DFT results

When the band of the scissor of NH2 bonded to Mo and Si (one mode per cell) at the reacting site after the step Mo(CO)6 → Mo(CO)5* + CO on β-Si3N4(0001) with 6.0 NH2 and 6.0 NH per nm² (1.5 nm² cell) is calculated with PBEsol (remark: not checked against measurements; the product may have lower forms), the IR intensity per cell with the field normal to the surface is 0.9 km/mol. When the band of the wag of SiH2 bonded to I and O (one mode per cell) at the reacting site after the step O-H* + SiH2I2 → O-SiH2I* + HI on amorphous SiO2 surface carrying 4.1 × 10¹⁴ OH/cm² (slab model with a cell area of 1.5 nm²) is calculated with r2SCAN+rVV10 (remark: not checked against measurements; one small patch, and a learned potential made the glass; the product may have lower forms), the IR intensity per cell with the field normal to the surface is 1.3 km/mol. When the band of the scissor of NH2 bonded to Si (3 modes per cell) at the reacting site before the step N-H* + SiMe3(NMe2) → N-SiMe3* + HNMe2 on NH2/H-terminated Si(100)-(2×1) (one of each per dimer, all NH2 on the same side of the dimer row) (slab model with a cell area of 1.2 nm²) is calculated with PBEsol (remark: not checked against measurements; rough, from few k-points), the in-plane infrared intensity Ix + Iy per cell is 30 km/mol. We ran PBEsol on the band of the O-H stretch of OH bonded to two Al (the lower in wavenumber of 2 such; 4 modes per cell) at the reacting site before the step O-H* + MoOCl4 → O-MoOCl3* + HCl on hydroxylated (0001) surface of α-Al2O3 at a bridging OH coverage of 15.3 nm⁻² (slab model with a cell area of 1.4 nm²) (remark: not checked against measurements; rough, from few k-points) and found that its in-plane infrared intensity Ix + Iy per cell is 110 km/mol. When the band of the skeletal bend at N bonded to two C and Hf (mixed with the rock of CH3 bonded to C; antisymmetric Hf-N stretch of N bonded to two C and Hf; one mode per cell) at the reacting site after the step N-H* + Hf(NEtMe)4 → N-Hf(NEtMe)3* + HNEtMe on AlN(10-10) with 1 ML NH2 atop surface Al and 1 ML H atop surface N (one per site) (slab model with a cell area of 0.9 nm²) is calculated with PBEsol (remark: not checked against measurements; the product may have lower forms; rough, from few k-points), the in-plane infrared intensity Ix + Iy per cell is 42 km/mol. We ran PBEsol on the band of the bend of OH bonded to two Hf (the higher in wavenumber of 2 such; one mode per cell) at the reacting site before the step O-H* + ZnEt2 → O-ZnEt* + C2H6 on hydroxylated m-HfO2(-111) with 2.3 terminal and 2.3 bridging OH groups per nm² (slab model with a cell area of 1.3 nm²) (remark: not checked against measurements) and found that its IR intensity per cell with the field normal to the surface is 0.0 km/mol.